Computed values

crystal; case; functional; remark; reaction energy for dissociation at 0 K [eV]
the gas-phase dissociation Zn(OtBu)2⁻ → Zn(OtBu)⁻ + OtBu; -; ωB97M-V//ωB97X-D3(BJ); not checked against measurements; 2.43
gas-phase dissociation ZrCl3(OtBu)⁻ → ZrCl3⁻ + OtBu; -; ωB97M-V//ωB97X-D3(BJ); "not checked against measurements; a ground state's spin is unsure"; 4.73
gas-phase dissociation Si(OMe)3(OtBu)⁺ → Si(OMe)2(OtBu) + OCH3⁺ (rearranged); -; ωB97M-V//ωB97X-D3(BJ); not checked against measurements; 3.37
Br⁺ loss from the rearranged gas-phase MoOBr₄⁺ ion to give MoOBr₃; -; ωB97M-V//ωB97X-D3(BJ); not checked against measurements; 3.55
the gas-phase dissociation AlH(OMe)2⁻ → Al(OMe)2 + H⁻; -; ωB97M-V//ωB97X-D3(BJ); "not checked against measurements; the ion is at best metastable"; 2.88
gas-phase fragmentation of the AlCl₂⁻ anion to AlCl⁻ and atomic chlorine; -; ωB97M-V//ωB97X-D3(BJ); not checked against measurements; 5.26
gas-phase dissociation Hf(CH2Ph)Cl3⁻ (rearranged) → HfCl3 + CH2Ph⁻; -; ωB97M-V//ωB97X-D3(BJ); not checked against measurements; 3.20
H⁺ loss from the rearranged gas-phase RuH₂(CO)₄⁺ ion to give RuH(CO)₄; -; ωB97M-V//ωB97X-D3(BJ); not checked against measurements; 8.57
gas-phase dissociation MoO2Cl(NMe2)⁻ → MoO2(NMe2)⁻ + Cl; -; ωB97M-V//ωB97X-D3(BJ); "not checked against measurements; far from the other functionals"; 4.43
the gas-phase dissociation Ga(GeH3)Cl2⁻ → Ga(GeH3)Cl⁻ + Cl; -; ωB97M-V//ωB97X-D3(BJ); not checked against measurements; 3.42
gas-phase dissociation MeOCH2CH2OMe⁺ → CH3OCH2CH2⁺ (rearranged) + OCH3; parent molecule: 1,2-dimethoxyethane; ωB97M-V//ωB97X-D3(BJ); not checked against measurements; 0.54
gas-phase fragmentation of the SeOCl₂⁻ anion to SeCl₂⁻ and atomic oxygen; -; ωB97M-V//ωB97X-D3(BJ); not checked against measurements; 3.99